Calculated properties

According to HSE06-D3(BJ)//r2SCAN+rVV10, the etch step (*NH)(*O)Si(OH)2 + H2O(g) → (*O)Si(OH)3 + *NH2 (H2O breaking the Si-N back bond; once the site has reacted with 1 H2O) on amorphous Si2N2O with 1.7 NH2, 3.4 OH and 3.4 NH per nm² (at the Si that starts bonded to O at 1.62, O at 1.63, O at 1.66 and N at 1.71 Å, whose 1.71 Å bond breaks, 1.18 nm² cell) (remark: its edge-sharing tetrahedra may be unusually reactive; one patch of a glass that a learned potential made; one site of one small amorphous model; the surface is metastable, as it has a lower form) has a calculated gap of the thin slab with its surface states (with the products adsorbed) of 5.17 eV.
At the r2SCAN+rVV10 level, tetragonal P42/nmc ZrO2 with Gd substituting 12.5% of the cation sites and charge-compensating vacancies on 3.12% of the O sites (coherent with the (001) plane of the polar phase at +2% biaxial strain, in its own most stable orientation, one SQS supercell (Zr28Gd4O62)) (remark: not checked against measurements; the tetragonal cell is distorted, and is tetragonal only on average) shows a mean optical permittivity of 4.80.
At the r²SCAN level, an O atom (bonded to 4 Zn; 2.93 Å from the defect) at interstitial H (charge -1; as H on metal; nearest metals Zn at 1.7 Å, Zn at 1.7 Å, Zn at 2.6 Å, Zn at 2.7 Å and Zn at 3.0 Å) in amorphous In-Ga-Zn oxide (In:Ga:Zn = 2:1:3) (remark: not checked against measurements; a learned potential made the glass; usually not the lowest form at this charge; includes a lasting rearrangement of the glass; without the cell's charged background, about 0.2 eV higher per unit of positive charge; with the core hole its sign may differ) shows an initial-state O 1s binding-energy shift (relative to its element's mean in the defect-free film) of -0.42 eV and an initial-state O 1s binding-energy shift (relative to the same atom without the defect) of 0.03 eV.
According to ωB97M-V/C-PCM//B3LYP-D4, the aqueous cleavage of the Si-H bond of Si-H at a corner of a ten-atom cage cut from silicon and capped with H, as on a (111) face (a cluster model of silicon) by NH2O⁻ (3 further explicit waters, etchant at 1 mol/L, associative path) (remark: this method missed its lab check; the change with temperature is unreliable) has a log10 of the Eyring rate per bond in s⁻¹ (80 °C, 1 mol/L of etchant) of -3.0.
At the r²SCAN level, a pair made of a Ca atom occupying a Zr lattice site and an Al atom occupying a Zr lattice site in baddeleyite (ZrO2) (charge -3, atom: O with 1 Al at 1.83 Å, 1 Zr at 2.02 Å and 1 Ca at 2.33 Å, 1.8 Å from the defect) shows a Bader charge of O (ground state) of -1.44 e and a change in the Bader charge of O (from the perfect crystal) of -0.14 e.
According to ωB97X-D3(BJ), gaseous TiCl3(dmp) (name: trichloro(3-dimethylaminopropyl)titanium) has a shortest Ti-Cl distance (center to ligand) of 2.208 Å, a longest Ti-Cl distance (center to ligand) of 2.236 Å, a Ti-C distance (center to ligand) of 2.081 Å, a Ti-N distance of 2.288 Å, a smallest C-Ti-Cl angle of 89 degrees and a largest C-Ti-Cl angle of 128 degrees.
According to ωB97X-D3(BJ), the transition state of the gas-phase reaction HfCp2Cl2 + SiH(OSiH3)3 → HfHCpCl2 + Si(OSiH3)3(cyclo[CHCHCHCHCH]) (singlet path; second reactant: a molecular model of a hydride; surface modeled: silica) has a Hf-C distance (breaking bond) of 2.53 Å, a Hf-C Mayer bond order (breaking bond) of 0.74, a Si-H distance (breaking bond) of 1.61 Å, a Si-H Mayer bond order (breaking bond) of 0.45, a Hf-H distance (forming bond) of 1.94 Å and a Hf-H Mayer bond order (forming bond) of 0.46.
At the r²SCAN level, an O atom (of a hydroxyl; neighbours In at 2.13 Å (which has 6 O), In at 2.16 Å (6 O); H at 0.985 Å; 0.98 Å from the defect) at interstitial H (charge +1; as a hydroxyl; nearest metals In at 2.5 Å, In at 2.6 Å, In at 2.7 Å, In at 2.7 Å and Ga at 3.2 Å) in amorphous In-Ga oxide (In:Ga = 2:1) (remark: not checked against measurements; a learned potential made the glass; without the cell's charged background, about 0.2 eV higher per unit of positive charge; with the core hole its sign may differ) shows an initial-state O 1s binding-energy shift (relative to its element's mean in the defect-free film) of 0.34 eV and an initial-state O 1s binding-energy shift (relative to the same atom without the defect) of 0.55 eV.
At the HSE06 level, a pair made of an Y atom occupying a Hf lattice site and a Sr atom occupying a Hf lattice site in o-HfO2 (Pca2_1) (q = 0, S = 1/2, approximately C1 symmetry) (remark: a lower, rearranged state exists; the electron may be partly the host's own) shows a net spin on all the Hf atoms of -0.04 electrons, a net spin on all the O atoms of 1.03 electrons, a net spin on all the Sr atoms of 0.00 electrons and a net spin on all the Y atoms of 0.00 electrons.
According to PBEsol ΔSCF on r2SCAN+rVV10 geometries, a C atom (bonded to H and C, and to 2 Ru of the surface) of intact adsorbed C2H2 on Ru(0001), with a full layer of H in fcc hollows (coverage 0.99 per nm²) (remark: not checked against measurements; at best metastable, as a reacted form is lower; a bond of the surface opens) has a core-level C 1s binding-energy shift (relative to C bonded to H and C in gaseous C2H2, after adding the adsorbate-free surface's work function) of -2.64 eV.
According to BEEF-vdW on rev-vdW-DF2 geometries, an ordered monolayer of the carboxylic acid C9H18O2 (R-COOH → RCOO* + H*, R = octyl, H* on a surface anion) on unpassivated (110) face of rutile-structured GeO2 (remark: this kind of calculation missed its lab check; sensitive to the slab's thickness; at one density or more, protons moved, so the layer isn't quite the equation's product) has a packing density with the lowest energy per molecule (out of 2.8, 3.74 and 4.2) of 3.74 molecules/nm².
According to r²SCAN, an In atom (with a share of the trapped electrons; neighbours O at 2.12, 2.14 and 2.15 Å; nearest metal Ga at 2.72 Å; 3.57 Å from the defect) at interstitial H (charge -1; as a hydroxyl; nearest metals Ga at 2.5 Å, Ga at 2.5 Å, Ga at 2.7 Å, Ga at 2.9 Å and Zn at 2.9 Å) in non-crystalline In–Ga–Zn oxide with [In]:[Ga]:[Zn] = 1:4:1 (remark: not checked against measurements; a learned potential made the glass; metals trap two of the electrons, and in HSE06 such forms are almost never as stable as charge +1; includes a lasting rearrangement of the glass; without the cell's charged background, about 0.2 eV higher per unit of positive charge; with the core hole its sign may differ) has an initial-state In 1s binding-energy shift (relative to its element's mean in the defect-free film) of -0.29 eV and an initial-state In 1s binding-energy shift (relative to the same atom without the defect) of -0.81 eV.
According to HISS, missing O atom near the interface of a SiO2 film on Si(001) (5.3 Å from interface 1 on the amorphous SiO2 side) (remark: one site in one model; one charge is only metastable; the same calculation in HSE06 missed its lab check) has a transition level above valence band of Si (+2/0) of -1.48 eV and a transition level above valence band of Si (+1/0) of -3.15 eV.
At the PBE0-D3(BJ)//ωB97X-D3(BJ) level, an intermediate formed when Ti(CH3)Cl3 undergoes gas-phase ligand exchange with AlI3 to yield Ti(CH3)Cl2I and AlClI2 (singlet state, old and new bonds both present) (remark: not checked against measurements) shows an enthalpy at 298 K relative to the separated reactants of -62.9 kJ/mol.
At the r²SCAN level, an O atom (bonded to 2 In and 2 Zn; 2.78 Å from the defect) at an O vacancy with one H 4.0 Å away (charge -1; as H on metal; the missing O was bonded to 2 In and 2 Zn; the metals nearest to the vacant site are In at 1.3 Å, In at 1.7 Å, In at 2.8 Å, Zn at 3.8 Å and Ga at 3.8 Å) in non-crystalline In–Ga–Zn oxide with [In]:[Ga]:[Zn] = 3:1:2 (remark: such values missed their lab check; a learned potential made the glass; metals trap two of the electrons, and in HSE06 such forms are almost never as stable as charge +1) shows a quadrupole coupling C_Q of ¹⁷O of 0.78 MHz and a field-gradient asymmetry η of 0.79.
At the r²SCAN level, a pair made of the N interstitial and S on a lattice site in diamond cubic Si (most favourable atomic arrangement for each defect charge) shows a relaxation volume (charge 0) of 9.7 Å³, a slope of the formation energy with tensile biaxial strain in the (001) plane (charge 0, minimum over orientations) of -115 meV/%, a slope of the formation energy with tensile biaxial strain in the (001) plane (charge 0, maximum over orientations) of 8 meV/%, a slope of the formation energy with tensile strain under uniaxial stress along [110] (charge 0, minimum over orientations) of -110 meV/% and a slope of the formation energy with tensile strain under uniaxial stress along [110] (charge 0, maximum over orientations) of 15 meV/%.
At the r2SCAN + one-dimensional multiphonon theory with HSE06 coupling level, a pair made of an As atom occupying a N lattice site and an As atom occupying a N lattice site in wurtzite GaN (total magnetic moment 0 μB for q = +2 and 1 μB for q = +1) (remark: other routes probably dominate; such values missed their lab check badly, and real capture can be far faster) shows a direct multiphonon capture cross-section at 300 K (electron capture at charge +2) of 8e-20 cm².
At the r2SCAN with half a core hole level, an O atom (neighbours In at 2.07 Å (which has 5 O), In at 2.23 Å (6 O), In at 2.27 Å (6 O), In at 2.39 Å (5 O); 2.26 Å from the defect) at an O vacancy (charge +2; the missing O was bonded to 3 In and 1 Ga; nearest metals In at 2.2 Å, In at 2.3 Å, Ga at 2.4 Å, In at 2.5 Å and In at 3.3 Å) in non-crystalline In–Ga–Zn oxide with [In]:[Ga]:[Zn] = 2:1:1 (broadening of 1 eV, energy axis shifted so the ZnO peak matches experiment) (remark: such values missed their lab check; a learned potential made the glass) shows an onset of the O K-edge absorption (where the cross-section reaches 0.25 Mb) of 531.02 eV, a centroid of the O K-edge absorption (over 528 to 548 eV) of 538.17 eV, a peak energy of the O K-edge absorption (1st of 2 peaks) of 532.9 eV and a peak energy of the O K-edge absorption (2nd of 2 peaks) of 541.3 eV.
According to r²SCAN, the N-terminated rock-salt TaN(111) / C11b MoSi2(110) junction (written bottom/top, 7:3 surface unit cells matched, mismatch strain up to 2.6%, each crystal twisted by 19° from the previous one (close-packed rows)) (remark: an idealized interface; a layer is distorted or partly rebuilt) has an interlayer spacing (between the lower TaN and the upper MoSi2) of 2.92 Å, a shortest N-Si distance (between the lower TaN and the upper MoSi2) of 3.18 Å, a shortest N-Mo distance (between the lower TaN and the upper MoSi2) of 3.53 Å and a shortest Ta-Si distance (between the lower TaN and the upper MoSi2) of 2.58 Å.
At the HISS level, Sn on Ga's site next to a vacancy of As in zinc-blende GaAs (F-43m) (net spin 0 μB at charge 0 and 1 μB at charge -1) (remark: the same atoms are lower as another defect; such barriers missed their lab check, and real ones can be far lower) shows a classical capture barrier from the configuration-coordinate curves (electron capture at charge 0) of 0.01 eV and a Marcus capture barrier (electron capture at charge 0) of 0.00 eV.
According to HSE06, a Pt atom occupying a Ga lattice site in 3C-GaP (charge -2, spin 1/2, about Cs symmetry, nucleus: P with 3 Ga at 2.31 to 2.33 Å and 1 Pt at 2.32 Å, 2.32 Å from the atom with the most spin, mean of 2 alike) (remark: the isotropic part lacks core polarization) has an isotropic ³¹P hyperfine coupling a of 31.4 MHz and an axial ³¹P hyperfine coupling b (A∥ = a + 2b) of 12.0 MHz.
According to binary-encounter-Bethe (BEB) theory on G0W0 levels//ωB97X-D3(BJ), gaseous InBr3(NCMe) (name: (acetonitrile)tribromoindium) (remark: not checked against measurements) has an electron energy at the peak of the ionization cross section of 66 eV.
At the B3LYP-D4/C-PCM level, TS1 for cleavage of the Si–N bond of Si(OH)3–NH2 (silicon nitride cluster model) by aqueous HF (4 further explicit waters, etchant at 1 mol/L, associative path; at this point: Si-F forms) shows a Si-N distance (bond to the leaving group) of 1.873 Å, a magnitude of the imaginary frequency of 124 cm-1, a Si-F distance (forming bond) of 2.407 Å and an angle between the forming bond and the bond to the leaving group of 177 degrees.
According to r2SCAN-D4/SMD//B3LYP-D4, the aqueous cleavage of the Sn-O bond of Sn(OH)3-OGa(OH)2(H2O) (a cluster model of an oxide of In, Ga, Zn or Sn, such as IGZO or ITO) by HF (3 further explicit waters, etchant at 1 mol/L, a path on which the metal first binds the new group) (remark: this method missed its lab check; includes the metal's uptake of water; the metal may hold too few waters; forms with a further bridge, which can be much lower, were left out) has a Gibbs energy of the reactant complex relative to the separated reactants (25 °C) of -84.1 kJ/mol, a Gibbs energy of the first transition state relative to the separated reactants (Sn-F forms and H transfer, 25 °C) of -49.8 kJ/mol and a Gibbs energy of the second transition state relative to the separated reactants (Sn-O breaks and H transfer, 25 °C) of -60.2 kJ/mol.
According to r2SCAN+rVV10, Ca/Ti co-substituted wurtzite AlN with cation-site fractions of 8.33% Ca and 8.33% Ti (film orientation (0001), biaxial strain -1%, one Al40Ca4Ti4N48 SQS, switching path: uniform, via layered hexagonal) has a volume per cation site (at the transition state) of 19.43 Å³, a c/a ratio (at the transition state) of 1.438 and a calculated band gap (at the transition state) of 1.33 eV.
At the HSE06 on r2SCAN geometries level, a Zn atom (neighbours O at 1.92, 1.95 and 2.08 Å; H at 1.62 Å; nearest metal In at 2.83 Å; 1.62 Å from the defect) at an O vacancy holding one H (charge -1; as H on metal; the missing O was bonded to 3 In and 1 Zn; nearest metals In at 1.8 Å, In at 2.2 Å, Zn at 2.2 Å, In at 2.3 Å and Zn at 3.7 Å) in amorphous In-Ga-Zn oxide (In:Ga:Zn = 2:1:2) (remark: such values missed their lab check; a learned potential made the glass; it may ionize in a larger cell; metals trap two of the electrons, and in HSE06 such forms are almost never as stable as charge +1) shows a quadrupole coupling C_Q of ⁶⁷Zn of 28.2 MHz and a field-gradient asymmetry η of 0.16.
At the binary-encounter-Bethe (BEB) theory on Hartree-Fock orbitals with an ωB97M-V threshold level, gaseous Si(CH2tBu)(OMe)3 (name: trimethoxy(neopentyl)silane) (remark: this method missed its lab check) shows a peak total electron-impact ionization cross section of 27.9 Å².
According to rev-vdW-DF2, the reaction Co(Me-amd)2* → Co(Me-amd)* + Me-amd* on Si-terminated CoSi2(111) precovered with 8.1 Cl per nm² (1.49 nm² cell, Me-amd: N,N'-dimethylacetamidinate) (remark: this method missed its lab check on clean surfaces' barriers; the surface itself rearranges; includes a transfer of charge that depends on the cell, and is probably overstated; the layer rearranges into a higher form than its reference, and a lower one may exist; only an estimate, as no saddle converged) has an activation barrier from the adsorbed reactant of 3.02 eV.
According to r2SCAN+rVV10, the reaction Nb-O + HBr → Nb-Br + H-O of one molecule with one Nb-O bond in amorphous Nb2O5 (at one 1.94 Å bond picked as typical, with the attacked Nb bonded to 7 O, and the leaving O to 2 Nb at an angle of 166° to the bond, before the molecule comes) (remark: a learned potential made the glass) has a Bader charge of the attacked Nb of 2.83 e and a Bader charge of the leaving O of -1.12 e.
At the HSE06 level, a nearest-neighbor C_S–C_S pair on opposite sides of a free-standing 2H-WS2 monolayer (remark: such values missed their lab check) shows a transition level above valence band (-1/-2) of 2.17 eV, a transition level below conduction band (-1/-2) of 0.19 eV and a transition level relative to the vacuum level (-1/-2) of -3.94 eV.
At the HSE06 level, a pair made of a Hf atom occupying an Al lattice site and a Ca atom occupying an Al lattice site in alpha-Al2O3 (R-3c) (most favourable atomic arrangement for each defect charge) (remark: the supercell may bias an open shell's anisotropy; not checked against measurements) shows a transition level above the valence band top at a hydrostatic volume change of -1.5% (+1/0) of 0.691 eV, a transition level above the valence band top at a hydrostatic volume change of +1.5% (+1/0) of 0.719 eV, a transition level above the valence band top at -2% biaxial strain in the (001) plane (+1/0) of 0.707 eV, a transition level above the valence band top at +2% biaxial strain in the (001) plane (+1/0) of 0.502 eV, a transition level above the valence band top at -1% strain under uniaxial stress along [100] in the most favourable orientation (+1/0) of 0.722 eV and a transition level above the valence band top at +1% strain under uniaxial stress along [100] in the most favourable orientation (+1/0) of 0.696 eV.
According to r²SCAN, Pca2₁ HfO2 with Y on 6.25% and Ta on 6.25% of the cation sites (ε = +2% (biaxial), (001) film, Hf28Y2Ta2O64 SQS supercell, uniform P reversal, spacer and polar layers trading places) (remark: not checked against measurements) has a switching barrier of 5.6 meV per formula unit, an energy of the reversed state relative to the start, with the dopants left in place of -2.2 meV per formula unit and a spontaneous polarization (half the charge switched along c) of 42.6 μC/cm².